DFT results

LuSbTe [I4/mmm] | LDA | calculated E_g: 0.0 eV
BaAu [P63/mmc], on the lattice of BaIr | HSE06 | calculated E_g: 0.0 eV
VP (vanadium phosphide) [I4₁md] | LDA | min. optical phonon freq. at Γ (imag. as negative): 236.4 cm-1
W₃SnSe₄Te₄ [Pmm2] | r2SCAN+rVV10 (remark: without LO-TO splitting) | top zone-centre optical mode: 263 cm-1
Sc2CSb [P63/mmc] | HSE06 | calculated E_g: 0.0 eV
Be₂SnZn₂S₅ [Imm2] | HISS | calculated E_g (direct): 1.246 eV
cubic aluminum antimonide, -3.6% biaxial strain in the (001) plane | DD-RSH-CAM | calculated E_g: 1.4 eV; vs measured: unstrained AlSb (sphalerite, F-43m): band gap = 1.58 eV (300 K, indirect)
Sc₂YAl₂N₅ [R-3m] | PET-MAD-S 1.6 (machine-learned potential) | B_0: 203 GPa
Zr3Pt4As4 [I-42m], on the lattice of Zr3Pt4Sb4 | HSE06 | calculated E_g: 0.7 eV
Mg₂Hg₂SeTe₃ [P-4m2] | PET-OMat-S (machine-learned potential) | B_0: 35 GPa
Ba₂LiAuAs₂ [P-6m2] | vdW-DF3-opt2 | density of states N(E) averaged over approximately E_F ± 0.2 eV: 0.028 states/eV per atom
Nb₂ReZn [P4/mmm] | MS0 | density of states N(E) averaged over approximately E_F ± 0.2 eV: 0.642 states/eV per atom | average Fermi velocity: 3.912 10⁵ m/s
Rb₂SeCl₄IBr [I4mm] | r2SCAN+D4 (remark: doubtful: it includes the strain energy of another functional's geometry) | heat of formation: -1.3 eV/atom
WC-type niobium nitride [P-6m2], +1.5% shear strain between [11-20] and [1-100] | SevenNet-l3i5 (machine-learned potential) | strain energy: 1.130 meV per atom | shear stress σ_s: 2.164 GPa
Al2S2IBr [Cm], +2.4% shear strain between [010] and [100] | rev-vdW-DF2 (remark: without LO-TO splitting) | top zone-centre optical mode: 474 cm-1
Y2Pt6B [Fm-3m], on the lattice of Y2Ni6B | HSE06 | calculated E_g: 0.0 eV
Pt₆In₂N [Fm-3m] | r2SCAN+SOC | density of states N(E) averaged over approximately E_F ± 0.2 eV: 0.603 states/eV per atom
NiCuTe [P4/nmm] | LDA | density of states N(E) averaged over approximately E_F ± 0.2 eV: 0.454 states/eV per atom
BaAu₂SnTe₂Se₂ [C2] | MACE-MPA-0 (machine-learned potential) | Hill shear modulus: 6.32 GPa | Hill-averaged Young's modulus: 16.95 GPa | Poisson's ratio from the Hill-averaged bulk and shear moduli: 0.340 | longitudinal wave velocity of the polycrystalline aggregate: 1.996 km/s | transverse wave speed c_T in a polycrystalline solid: 0.982 km/s | Debye temperature derived from elastic moduli: 101.7 K
Zr3Rh2AuAl3 [P-62m] | HSE06 (remark: doubtful: the average over energy may be far from the value at the Fermi level itself, and can even change the other way) | density of states N(E) averaged over approximately E_F ± 0.2 eV: 0.192 states/eV per atom
Cs₃RbN₆Cl₂ [P4] | LDA | heat of formation: -1.0 eV/atom
Cu₂Pb₃Se₂Te₃ [R3m] | r2SCAN+rVV10 | density of states N(E) averaged over approximately E_F ± 0.2 eV: 0.496 states/eV per atom
Hf₃Ti₃Mo₂WCu₃ [Imm2] | PBEsol | heat of formation: -0.1 eV/atom
ZrWC [P-62m] | PBEsol | heat of formation: 0.0 eV/atom
W₄Cu [I4/m] | PET-OMAD-S (machine-learned potential) | B_0: 260 GPa
Na₂LiGaF₆ [Fm-3m] | DD-r2SCANH | calculated E_g: 12.6 eV
V₄ZnCuC₂ [P-6m2] | PBEsol (remark: without LO-TO splitting) | top zone-centre optical mode: 743 cm-1
TiPdAl [P6₃/mmc], -1% biaxial strain in the (0001) plane | OFR2 | V/N: 15 Å³/atom
Mg₂Cd₃ZnS₆ [C222] | r2SCAN | min. optical phonon freq. at Γ (imag. as negative): 59.68 cm-1 | directionally averaged lattice thermal conductivity κ_L at room temperature: 9.007 W m⁻¹ K⁻¹ | orientation-averaged phonon thermal conductivity at room temperature for isotopically pure material: 9.275 W m⁻¹ K⁻¹
ordered HgSe₀.₇₅Te₀.₂₅ [R3m], +2.4% biaxial strain in the (11-20) plane, other dimensions held | PBEsol | strain energy: 11.07 meV per atom | mean in-plane stress σ_∥ (positive = tensile): 2.336 GPa
ordered Cd₀.₅Hg₀.₅Te [P-4m2], 1 + 1 superlattice | HSE06 | calculated E_g: 0.7 eV
Na₂PdH₄ [I4/mmm] | HSE12s | calculated E_g (direct): 3.614 eV